First-principles data

Q: What does PBE+D3(BJ) give for the (11-20) facet of CdMgSe2 (P3m1, trigonal) (8.6 Å film)?
A: The ionization potential is 6.07 eV.

Task: estimate the PBEsol result for the (110) facet of TiHfSi4 (F222, orthorhombic) (4.2 Å film).
Answer: density of states within about 0.2 eV of the Fermi level 0.478 states/eV per atom

Q: What does MACE-MPA-0 (machine-learned potential) give for Ca6SnPbO2 (Fm-3m)?
A: The formation energy is -1.65 eV per atom.

Task: estimate the r²SCAN+D3(BJ) result for Sb substituting for Si in SiO2 (I4/mcm) (1 in 8).
Answer: net spin moment of the cell 1 μB and largest spin moment on one atom 0.283 μB

Task: estimate the r2SCAN result for SiGeC2 (P-4m2).
Answer: shear modulus (Hill average) 179.1 GPa, Young's modulus (Hill average) 419.2 GPa, energy of mixing from SiC and GeC in the F-43m structure 8.886 meV/atom, Poisson's ratio (Hill average) 0.170, longitudinal speed of sound in a polycrystal 9.861 km/s and transverse speed of sound in a polycrystal 6.216 km/s

Task: estimate the SCAN result for Ti2Si3C5 (R3m, rhombohedral).
Answer: calculated widest gap near the Fermi level 1.241 eV and calculated gap between filled and empty levels 1.241 eV

Q: What does r²SCAN+D4 give for the (111) facet of diamond (C) (12.3 Å film, hydrogen-capped)?
A: The ionization potential is 3.57 eV.

Q: What does PET-OMat-S+D3(BJ) (machine-learned potential) give for Bi2MnSe2Te2 (R-3m, rhombohedral)?
A: The shear modulus (Hill average) is 18.15 GPa, the Young's modulus (Hill average) is 46.57 GPa, the elastic constant C11 is 66.38 GPa, the elastic constant C12 is 25.95 GPa, the elastic constant C13 is 24.75 GPa and the elastic constant C33 is 44.71 GPa.